Crystal & Method & Remark & Lowest hopping diffusion barrier [eV] & E$_a$ for exchange with a surface atom [eV] \\
\hline
a single Ru adatom on Cu(100) with Mo in a quarter of its top layer & DFT-PBEsol & not checked against measurements; the added element's arrangement is assumed & 1.078 & 0.831 \\